Calculated properties

1. RbScTe2 (rubidium scandium telluride) in R3m, neutral Rb self-interstitial, simulation box of 28 atoms: HSE06 calculated widest gap in the density of states around E_F 1.728 eV, calculated HOMO-LUMO energy gap ΔE_HL 0.000 eV
2. CuInSiTe4 in I-4, Pb substituting for In, 1 in 5: HSE06 (remark: doubtful: a missing or small moment may come from starting with too little spin, or none) calculated widest gap in the density of states around E_F 1.285 eV, calculated HOMO-LUMO energy gap ΔE_HL 0.000 eV
3. CsCd4P3 (cesium cadmium phosphide) in P4/mmm, neutral vacant P site (4-fold site), simulation box of 32 atoms: DD-RSH-CAM (remark: doubtful) calculated widest gap in the density of states around E_F 0.432 eV, net magnetic moment of the simulation cell (spin only) 1 μ_B
4. Ra2YOsO6 (radium yttrium osmium oxide) in Fm-3m, Se replacing O, 1 of 18 replaced: PBE0-1/3 (remark: not the ground state) calculated widest gap in the density of states around E_F 2.965 eV, calculated HOMO-LUMO energy gap ΔE_HL 2.965 eV, net magnetic moment of the simulation cell (spin only) 9 μ_B, largest local spin magnetic moment μ_spin 1.736 μ_B
5. SrSiO3 in Pm-3m: r2SCAN+rVV10 calculated widest gap in the density of states around E_F 3.837 eV, calculated HOMO-LUMO energy gap ΔE_HL 3.837 eV
6. Ca4MgS5 (calcium magnesium sulfide) in Immm, neutral vacant Ca site (site 2 of 2), simulation box of 30 atoms: PBEsol calculated widest gap in the density of states around E_F 2.464 eV, calculated HOMO-LUMO energy gap ΔE_HL 0.000 eV
7. Pb5S3Se2 in Fmmm: HSE06 calculated widest gap in the density of states around E_F 0.804 eV, calculated HOMO-LUMO energy gap ΔE_HL 0.804 eV
8. YScTi2O7 (yttrium scandium titanium oxide) in C2: PBEsol calculated widest gap in the density of states around E_F 3.744 eV, calculated HOMO-LUMO energy gap ΔE_HL 3.744 eV